Simulation summary

formula & case & functional & remark & result \\
\hline
pristine W(110) & reaction AlMe2(OiPr) → AlC4H10O* + CH3* (AlMe2(OiPr) = isopropoxodimethylaluminium) at a full inhibitor layer of butanethiol (bound by BuSH → C4H9* + S* + ½ H2; 2.7 per nm²), 1.48 nm² supercell & r2SCAN+rVV10 & the inhibitors move aside, over an unknown barrier & length of the reacting Al–C bond in the transition-state structure 2.71 Å; length of the reacting Al–W bond in the transition-state structure 2.95 Å; length of the reacting C–W bond in the transition-state structure 2.29 Å \\
bare Mo(110) & reaction AlEt3 → AlEt2* + Et* (AlEt3 = triethylaluminium) at a full inhibitor layer of (dimethylamino)trimethylsilane (bound by SiMe3(NMe2) → SiC5H14N* + ½ H2; 2.0 per nm²), 1.54 nm² cell & r2SCAN+rVV10 & the inhibitors move aside, over an unknown barrier & length of the reacting Al–C bond in the transition-state structure 2.81 Å; length of the reacting Al–Mo bond in the transition-state structure 2.78 Å; length of the reacting C–Mo bond in the transition-state structure 2.37 Å \\